Simulation summary

| formula | symmetry | system | functional | result |
|---|---|---|---|---|
| tetragonal MoRh2Co(100) surface | I4/mmm | 5.6 Å slab | r2SCAN+rVV10 | computed band-gap energy 0.0 eV |
| CdZnHg2STe3 | Amm2 | - | BEEF-vdW | bulk modulus B_0 36 GPa |